DFT results

* LuGaAl2O6 [R3, No. 146]: SevenNet-l3i5 (machine-learned potential) (remark: without LO-TO splitting) highest phonon wavenumber at q = 0 (without LO–TO splitting) 680 cm^-1
* ordered Si0.5Ge0.5 [P3m1, No. 156]: PBE harmonic mean of the directional hole effective masses 0.121 m_e
* ordered GeS0.25Se0.75 [Pm, No. 6], biaxial ε_∥ = +1.2%, (001) plane: rSCAN CBM effective mass 0.26 m_e
* titania (TiO2) [P3221, No. 154], +1.6% biaxial strain in (0001), no Poisson relaxation: LAK theoretical energy band gap 3.84 eV [experiment: unstrained TiO2 (phase not stated): band gap = 3.0 eV (298 K)]